Computed values

1. isolated Al⁰–Sn⁰ atom pair, lowest unrestricted SCF solution located: scalar-relativistic r2SCAN number of excess majority-spin electrons at a distance of 0.6 Å 1, number of excess majority-spin electrons at a distance of 0.7 Å 1, number of excess majority-spin electrons at a distance of 0.8 Å 1, number of excess majority-spin electrons at a distance of 0.9 Å 1, number of excess majority-spin electrons at a distance of 1 Å 1, number of excess majority-spin electrons at a distance of 1.1 Å 1
2. cubic titanium carbide TiC [Fm3̄m], B trapped at a vacancy of Ti, B next to 4 C, host C displaced off the lattice sites, including the vacancy's formation, B taken from B2H6 with release of H2, removed Ti referred to the pure element: PBEsol on rescaled r2SCAN geometries (remark: not checked against measurements) solution energy E_sol excluding zero-point energy 4.98 eV, solution energy including r2SCAN zero-point energy 4.66 eV